CaC2-III (space group C2/m) was studied in DD-r2SCANH, where its theoretical bandgap energy equals 4.3 eV.
CuBS2 (space group I-42d) (+0.5% [110] uniaxial strain) was studied in PET-OMat-S (machine-learned potential), where its mean atomic volume equals 14 A^3/atom.